{"formula": "SiH3NMe2 on the bare TiC(100) surface", "case": "coverage 0.82 per nm², reacted: split into SiC2H8N (on C and Ti) and H (on C), 1 Si-H bond opened", "xc": "vdW-DF2", "remark": "the same calculation in r2SCAN+rVV10 missed its lab check; other products may be lower", "reactive adsorption energy from the gas (negative if exothermic) [eV]": -1.68}
{"formula": "β-Si3N4(0001) with OH and NH coverages of 6.0 and 6.0 nm⁻²", "case": "etch step (*N)2Si(OH)2 + H2O(g) + H2O(g) → (*N)Si(OH)3 + *NH + H2O(g) (H2O breaking the Si-N back bond, with a second H2O as the proton's relay; once the site has reacted with 1 H2O; the site also has a dative bond to *NH2), 1.50 nm² cell", "xc": "r²SCAN+rVV10", "remark": "the saddle covers only part of the step; the surface is metastable, as it has a lower form", "change in outward dipole moment per cell from the initial surface to the transition state [e Å]": 0.33}
{"formula": "pair of neutral La and Re atoms in vacuum", "case": "lowest electronic state found, relative to the separate atoms", "xc": "scalar-relativistic LDA", "remark": "not checked against measurements", "interaction energy at a separation of 0.9 Å [eV]": 494.6, "interaction energy at a separation of 1 Å [eV]": 304.0}
{"formula": "interstitial Ni in amorphous LaAlO3", "case": "Fermi level at mid-gap", "xc": "r2SCAN meta-GGA", "remark": "not checked against measurements; a learned potential made the glass", "q of the most stable charge state [e]": 2}